First-principles data

According to PBE, Y2In(11-20) [#194] (5.3 Å film) (remark: doubtful: it includes the strain energy of another functional's geometry) has a surface energy γ of 0.9 J/m^2.